Computed values

1. NiPd3Sb2 (Cmc21): DFT (r2SCAN) energy of formation -0.35 eV/atom